Calculated properties

PBEsol run on orthorhombic lead tin titanium sulfide Pb2SnTiS6 (space group Amm2, No. 38), at 2 GPa finished: V/N = 22.8 A^3/atom
PET-OMat-S (machine-learned potential) run on tetragonal strontium copper iron oxide Sr3CuFe2O6 (space group P4/mmm, No. 123) finished: V/N = 14.1 A^3/atom